Calculated properties

orthorhombic Cu2ZnSnS2Te2 (Fmm2), at 8 GPa by N12 -> cell volume per atom 21.3 Å3/atom